Pd₄SeW₅ (space group P4/mmm); Meep, on r2SCAN; wire-grid PER at 248 nm 32.2 dB; wire-grid polarizer transmittance at 248 nm 47 %
K6SrBi (space group P4/nmm); r²SCAN; volume per atom 66.7 Å^3/atom
zinc aluminum telluride (space group Pc), (010) surface plane; r²SCAN; surface energy per unit area 0.35 J m⁻²
TiNb5 (space group P-3m1), (0001) surface; r2SCAN+rVV10; vacuum work function 3.73 eV
ZnPtS2 (space group P42/mmc), carriers: both; PBEsol, with HSE06's band energies; relative contribution of acoustic phonons to the resistivity for conduction electrons, to the nearest 5 per cent 0.00 %; DOS effective mass m*d of electrons with HSE06 band energies 0.90 mₑ
CF₇N (space group Cm); HSE06+D3; calculated bandgap energy 9.39 eV
silicon monoselenide (space group Cmc2₁); r²SCAN; electronic part of the relative permittivity at the r²SCAN level 7.59
Ga₂GeMgN₄ (space group Pmn2₁); HSE06; calculated bandgap energy 3.63 eV